PBEsol against the same mixture gives Hg₂TiI₆ (space group P1̄) (compare: mixture) an energy in PBEsol above the mixture of its competing phases of 47 meV per atom.
DFT (r2SCAN) gives LiClO4 (space group I41/amd) a formation energy of -0.6 eV per atom. As measured, LiClO4 (Pnma) has a formation enthalpy of -91 kcal/mol (298 K).